Q: What does HISS give for an undercoordinated Si atom with a dangling bond and bonds to one Ge and two Si near the interface of nitrogen-incorporated SiO<sub>2</sub> on Si<sub>0.75</sub>Ge<sub>0.25</sub>(110) constrained in plane to the Si lattice (0.7 Å into the Si0.75Ge0.25 from interface 1) (remark: one site in one model; shallow levels aren't counted)?
A: The stable charge with the Fermi level at the VBM of Si0.75Ge0.25 is 0.00 e and the stable charge with the Fermi level at the CBM of Si0.75Ge0.25 is -1 e.

Q: What does r²SCAN give for V_Si near the interface of a pseudomorphic Si<sub>0.75</sub>Ge<sub>0.25</sub> epilayer on Si(001) (0.7 Å into the Si from interface 1, at a site bonded to 4 Si) (remark: one site in one model; shallow levels aren't counted; a nearby site is lower; a lower state of another sort isn't counted)?
A: The stable charge with the Fermi level at the VBM of Si0.75Ge0.25 is 0.00 e and the stable charge with the Fermi level at the CBM of Si0.75Ge0.25 is -2 e.

Task: estimate the HISS result for a Si dangling bond (backed by two Ge and one O) near the interface of HfO2/SiO2 on Si0.75Ge0.25(001) strained to Si (0.4 Å into the Si0.75Ge0.25 from interface 4, the lower (001) face of Si0.75Ge0.25 against SiO2) (remark: one site in one model; shallow levels aren't counted).
Answer: stable charge with the Fermi level at the VBM of Si0.75Ge0.25 1 e and stable charge with the Fermi level at the CBM of Si0.75Ge0.25 -1 e